Calculated properties

SCAN+rVV10 gives Mn substituting for Al in V3Al (Pm-3n) (1 in 8) a density of states within about 0.4 eV of the Fermi level of 1.268 states/eV per atom, a spin polarisation near the Fermi level of -3.62 %, a net spin moment of the cell of 5.267 μB and a largest spin moment on one atom of 1.167 μB.
r2SCAN+SOC gives BaPt2Zn4 (No. 136) a density of states within about 0.4 eV of the Fermi level of 0.282 states/eV per atom.
r²SCAN gives Mo2TaTi2W (No. 123) a density of states within about 0.4 eV of the Fermi level of 1.285 states/eV per atom, a shear modulus (Hill average) of 32.85 GPa, a Young's modulus (Hill average) of 93.52 GPa, an elastic constant C11 of 281.7 GPa, an elastic constant C12 of 159.7 GPa and an elastic constant C13 of 171.2 GPa.
HSE06 gives Co3Pd2Ni3 (P3m1) (remark: doubtful: the cell isn't fully relaxed) a density of states within about 0.4 eV of the Fermi level of 0.451 states/eV per atom, a spin polarisation near the Fermi level of -44.95 % and a largest spin moment on one atom of 2.362 μB.
r²SCAN gives Zn on the Fe site in full-Heusler AlCo2Fe (sublattice concentration 1/8) a density of states within about 0.4 eV of the Fermi level of 0.523 states/eV per atom, a spin polarisation near the Fermi level of -25.25 %, a net spin moment of the cell of 36.25 μB and a largest spin moment on one atom of 2.957 μB.
HSE06 gives a neutral Cu monovacancy in Al3Cu2PtZr3 (No. 157) (cell size N_atoms = 27) a density of states within about 0.4 eV of the Fermi level of 0.459 states/eV per atom.
LDA predicts that As2Mo2P (No. 44) has a density of states within about 0.4 eV of the Fermi level of 0.271 states/eV per atom.
PBEsol predicts that Sr on the Nb site in CNb2 (No. 164) (sublattice concentration 1/18) has a density of states within about 0.4 eV of the Fermi level of 0.584 states/eV per atom.
rVV10 predicts that MnS4V (No. 2) (remark: doubtful) has a density of states within about 0.4 eV of the Fermi level of 0.503 states/eV per atom, a spin polarisation near the Fermi level of -48.19 % and a largest spin moment on one atom of 2.467 μB.
HISS predicts that a neutral Pt monovacancy (next to 8 Pt and 4 Sb) in CrPt6Sb (No. 123) (cell size N_atoms = 32) has a density of states within about 0.4 eV of the Fermi level of 0.301 states/eV per atom, a spin polarisation near the Fermi level of -18.49 %, a net spin moment of the cell of 20.17 μB and a largest spin moment on one atom of 3.536 μB.
r2SCAN+D3(BJ) gives a neutral Nb vacancy (site 3 of 5) in Nb14VPt (P4/mmm) (32-atom cell) a density of states within about 0.4 eV of the Fermi level of 0.945 states/eV per atom.
LDA gives HfOZr (No. 65) a density of states within about 0.4 eV of the Fermi level of 0.532 states/eV per atom.